Calculated properties

low-cristobalite SiO2(101) (single-silanol coverage: 4.9 nm⁻²), band of the bend of OH bonded to Si (the higher in wavenumber of 2 such; one mode per cell) at the reacting site before the step Hf-O-H* + AlMe3 → Hf-O-AlMe2* + CH4 (earlier: HfCl4 binds at O-H and loses Cl as HCl, then H2O replaces the grafted group's Cl with OH, releasing HCl (three times)), slab model with a cell area of 1.6 nm² / r²SCAN+rVV10 (remark: not checked against measurements) / infrared intensity I⊥ (per cell, field perpendicular to the surface plane) 42 km/mol